Simulation summary

We ran r²SCAN on the 48 Ga atoms in In-Ga-O in the amorphous phase (In:Ga at. ratio 1:2) (sample 8, generated by quenching, no defect introduced) (remark: not checked against measurements; a learned potential made the glass) and found that its average initial-state Ga 1s binding energy shift of the 31 atoms coordinated by 4 O, relative to the average over all Ga atoms is 0.05 eV and its average initial-state Ga 1s binding energy shift of the 15 atoms coordinated by 5 O, relative to the average over all Ga atoms is -0.06 eV.